First-principles data

r2SCAN gives a (10-14)-oriented KInO2 surface (R-3m) an adsorption energy of whole H2O in the try's functional of -0.88 eV.
r2SCAN predicts that a (031)-oriented YRhMoO6 surface (P2_1/c) has an adsorption energy of whole H2O in the try's functional of -1.55 eV.
r2SCAN gives a (001)-oriented Ca4Cd3ZnHf8O24 surface (P-1) an adsorption energy of whole H2O in the try's functional of -0.72 eV.